Calculated properties

LAK on r²SCAN geometries run on amorphous InGaZnO4 of low density (4.75 g/cm³), Zn atom (bonded to 3 O and 1 H; to 3 O without the defect; 1.87 Å from the defect) at interstitial H (charge -1; as H on metal; nearest metals In at 1.9 Å, Zn at 1.9 Å, In at 2.3 Å, Ga at 3.1 Å and In at 3.3 Å) (remark: such values missed their lab check; a learned potential made the glass; usually not the lowest form at this charge; includes a lasting rearrangement of the glass; the sign means little, as η is near 1) finished: ⁶⁷Zn quadrupolar coupling constant C_Q = -36.1 MHz